Calculated properties

antipolar orthorhombic (Pbca) Hf0.5Zr0.5O2 doped with 6.25 cat.% Lu, charge-compensated by oxygen vacancies on 1.56% of the O sites, -2% biaxial strain relative to the polar phase's (111) plane, lowest-energy orientation for this phase, one Hf15Zr15Lu2O63 SQS cell; r2SCAN+rVV10; cell volume per cation: 32.81 Å³; in-plane film stress, averaged over the two in-plane directions (tensile > 0): -8.0 GPa
polar orthorhombic (Pca21) HfO2 with Ca on 6.25% of the cation sites and compensating vacancies on 3.12% of the O sites, film orientation (111), +2% biaxial strain, single quasi-random Hf30Ca2O62 supercell, lowest unconstrained path located for switching 32 formula units; r2SCAN+rVV10; V‡ per cation site: 34.09 Å³; theoretical band gap (at the transition state): 4.1 eV
N-substituted o-ZrO2 (Pca2₁, polar) with N on 3.12% of anion sites and compensating vacancies on 1.56% of O sites, (001) film, +2% biaxial, Zr32O61N2 cell, uniform reversal (polar and spacer layers interchange); r2SCAN+rVV10; V‡ per cation site: 35.11 Å³; theoretical band gap (at the transition state): 3.1 eV
antipolar orthorhombic (Pbca) ZrO2 doped with 6.25 cat.% In, charge-compensated by oxygen vacancies on 1.56% of the O sites, 0% biaxial strain relative to the polar phase's (001) plane, lowest-energy orientation for this phase, one Zr30In2O63 SQS cell; r2SCAN+rVV10; cell volume per cation: 33.70 Å³; in-plane film stress, averaged over the two in-plane directions (tensile > 0): -0.9 GPa
In and Y co-doped wurtzite AlN (8.33% and 8.33% of cation sites, respectively), zero stress, single Al40In4Y4N48 SQS, homogeneous polarization switching via the nonpolar h-BN-like phase; r2SCAN+rVV10; V‡ per cation site: 21.45 Å³; axial ratio c/a of the saddle-point configuration: 1.282; theoretical band gap (at the transition state): 2.9 eV
antipolar orthorhombic (Pbca) ZrO2 with Sr on 6.25% of the cation sites and compensating vacancies on 3.12% of the O sites, clamped to the polar phase's (111) plane at 0% biaxial strain, in its own lowest orientation, one quasi-random Zr30Sr2O62 cell; r2SCAN+rVV10; cell volume per cation: 34.46 Å³; in-plane film stress, averaged over the two in-plane directions (tensile > 0): 1.6 GPa
w-Zn0.67Mg0.33O with 8.33% Al and 4.17% compensating vacancies on the cation sublattice, zero stress, single Zn26Mg16Al4O48 SQS, homogeneous polarization switching via the nonpolar h-BN-like phase; r2SCAN+rVV10; V‡ per cation site: 22.48 Å³; axial ratio c/a of the saddle-point configuration: 1.431; theoretical band gap (at the transition state): 2.0 eV
non-polar orthorhombic (Pbcn) Hf0.5Zr0.5O2 with Mg on 6.25% of the cation sites and Ta on 12.5% of the cation sites, stress-free, one quasi-random Hf13Zr13Ta4Mg2O64 cell; r2SCAN+rVV10; cell volume per cation: 36.09 Å³
polar orthorhombic (Pca21) HfO2 with Ba on 3.12% of the cation sites and Ta on 6.25% of the cation sites, stress-free, one quasi-random Hf29Ta2BaO64 cell; r2SCAN+rVV10; cell volume per cation: 33.48 Å³; mean displacement of the anions along the polar axis from the cubic fluorite positions: 0.290 Å
polar orthorhombic (Pca21) HfO2 with Sr on 6.25% of the cation sites and compensating vacancies on 3.12% of the O sites, (001) epitaxial film, biaxial strain of 0%, alloy modelled by one Hf30Sr2O62 SQS, spatially uniform switching by oxygen transit through the metal planes, via Pbcm; r2SCAN+rVV10; V‡ per cation site: 33.11 Å³; theoretical band gap (at the transition state): 4.0 eV
Ca and Si co-doped wurtzite AlN (16.7% and 16.7% of cation sites, respectively), ε = -3% (biaxial), (0001) film, Al32Ca8Si8N48 SQS supercell, collective wurtzite-to-wurtzite inversion via the layered-hexagonal geometry; r2SCAN+rVV10; V‡ per cation site: 22.21 Å³; axial ratio c/a of the saddle-point configuration: 1.747; theoretical band gap (at the transition state): 1.8 eV
sphalerite-type AlN with Be and Si occupying 4.17% and 4.17% of the cation sublattice, respectively, 0 GPa, Al44Be2Si2N48 quasirandom supercell, single configuration; r2SCAN+rVV10; cell volume per cation: 20.48 Å³
polar orthorhombic (Pca21) HfO2 with Gd on 6.25% of the cation sites and compensating vacancies on 1.56% of the O sites, clamped to the polar phase's (111) plane at -1% biaxial strain, in its own lowest orientation, one quasi-random Hf30Gd2O63 cell; r2SCAN+rVV10; cell volume per cation: 33.21 Å³; in-plane film stress, averaged over the two in-plane directions (tensile > 0): -3.8 GPa
zinc blende AlN with Be on 8.33% of the cation sites and Sn on 8.33% of the cation sites, stress-free, one quasi-random Al40Be4Sn4N48 cell; r2SCAN+rVV10; cell volume per cation: 21.05 Å³
layered hexagonal (held flat) AlN with Mg on 16.7% of the cation sites and Si on 16.7% of the cation sites, clamped to the wurtzite phase's (0001) plane at -3% biaxial strain, one quasi-random Al32Mg8Si8N48 cell; r2SCAN+rVV10; cell volume per cation: 19.47 Å³; ratio of lattice constants c/a: 1.628; in-plane film stress, averaged over the two in-plane directions (tensile > 0): -41.4 GPa
polar orthorhombic (Pca21) HfO2 with Er on 6.25% of the cation sites and compensating vacancies on 1.56% of the O sites, (111) epitaxial film, biaxial strain of +2%, alloy modelled by one Hf30Er2O63 SQS, spatially uniform switching by oxygen transit through the metal planes, via Pbcm; r2SCAN+rVV10 (remark: 4f levels left out); V‡ per cation site: 33.64 Å³; theoretical band gap (at the transition state): 3.9 eV